{"formula": "RhPt₃Cu₁₂", "sg": "No. 123", "xc": "hybrid DFT (HSE06)", "near-Fermi-level density of states (DOS, window half-width ≈ 0.4 eV) [states/eV per atom]": 0.347, "G_VRH [GPa]": 49.41, "aggregate Young's modulus Y (VRH) [GPa]": 134.5, "C11 [GPa]": 195.8, "C12 [GPa]": 146.1, "C13 [GPa]": 143.3}